| Crystal | Symmetry | Case | Functional | Result |
|---|---|---|---|---|
| RbScHgBr<sub>6</sub> | P312 | - | PET-OMAD-S (machine-learned potential) | formation energy per atom -1.4 eV per atom |
| Ra<sub>2</sub>Si(110) slab | Fm-3m | 11.4 Å thin film | DFT-r2SCAN | surface energy per unit area 0.4 J m⁻² |